{"formula": "tetragonal Hg2 Se4 Sn1", "sg": "I4̄", "xc": "r²SCAN+rVV10", "electron effective mass in the ab plane [m_e]": 0.082, "effective mass of electrons along the crystallographic c axis [m_e]": 0.10}
{"formula": "orthorhombic Cs1 Cu1 F4 Rb1", "sg": "Cmcm", "xc": "r2SCAN", "effective mass of electrons along the crystallographic c axis [m_e]": 4.7, "me* along a [m_e]": 4.7}
{"formula": "monoclinic Ca5 Cr1 N5", "sg": "C2/m", "xc": "r2SCAN", "b-axis electron effective mass [m_e]": 0.48, "electron effective mass at 3° from c* [m_e]": 0.91, "me* at 3° from a [m_e]": 1.5}
{"formula": "monoclinic C₇H₆S₄", "sg": "P2₁/c", "xc": "r²SCAN+rVV10", "b-axis electron effective mass [m_e]": 1.8, "effective mass of electrons along the crystallographic c axis [m_e]": 2.3}
{"formula": "Na2Mn3Br8", "sg": "R-3m", "xc": "r²SCAN+U+rVV10", "electron effective mass in the ab plane [m_e]": 1.4}
{"formula": "trigonal ordered Rb₁.₅Na₀.₅HgH₄", "sg": "P3̄m1", "xc": "r2SCAN", "electron effective mass in the ab plane [m_e]": 0.33, "effective mass of electrons along the crystallographic c axis [m_e]": 2.8}
{"formula": "rhombohedral Ca2 Dy1 O6 U1", "sg": "R3", "xc": "r²SCAN+U", "electron effective mass in the ab plane [m_e]": 7.3, "effective mass of electrons along the crystallographic c axis [m_e]": 5.8}
{"formula": "monoclinic N2 O11 Sr2 Ti6", "sg": "Cm", "xc": "r2SCAN", "b-axis electron effective mass [m_e]": 0.93, "me* along a [m_e]": 5.1}
{"formula": "Cs3Ge2Cl7", "sg": "I4/mmm", "xc": "r²SCAN+rVV10", "electron effective mass in the ab plane [m_e]": 0.21, "effective mass of electrons along the crystallographic c axis [m_e]": 12}
{"formula": "tetragonal Au1 Cl2 Rb3", "sg": "I4/mmm", "xc": "r²SCAN+rVV10", "electron effective mass in the ab plane [m_e]": 0.33}
{"formula": "orthorhombic Cu1 Mn1 Rb2 S4", "sg": "Fddd", "xc": "r²SCAN+rVV10", "b-axis electron effective mass [m_e]": 0.51, "me* along a [m_e]": 2.4, "effective mass of electrons along the crystallographic c axis [m_e]": 2.9}
{"formula": "orthorhombic Ag2 Ba1 Nb2 O7", "sg": "Imm2", "xc": "r2SCAN", "b-axis electron effective mass [m_e]": 0.50, "me* along a [m_e]": 0.86, "effective mass of electrons along the crystallographic c axis [m_e]": 1.4}
{"formula": "monoclinic K3 La2 S6 Y1", "sg": "C2/m", "xc": "r²SCAN+rVV10", "b-axis electron effective mass [m_e]": 0.64, "electron mass in a direction 8° away from the perpendicular to the b–c plane [m_e]": 0.65, "me* at 8° from c [m_e]": 0.72}
{"formula": "Mg4Zn3Sb2O12", "sg": "C2/c", "xc": "r2SCAN", "conduction-band effective mass at 19° from [101] [m_e]": 0.33, "effective mass of electrons in the plane perpendicular to that direction [m_e]": 0.32}
{"formula": "orthorhombic F2 I1 Na1 O2", "sg": "Cmcm", "xc": "r2SCAN", "me* along a [m_e]": 0.94, "effective mass of electrons along the crystallographic c axis [m_e]": 2.3}
{"formula": "CsEr5S8", "sg": "C2/m", "xc": "r²SCAN+rVV10", "b-axis electron effective mass [m_e]": 0.27, "electron effective mass at 26° from c* [m_e]": 1.3, "conduction-band effective mass at 3° from [101̄] [m_e]": 2.0}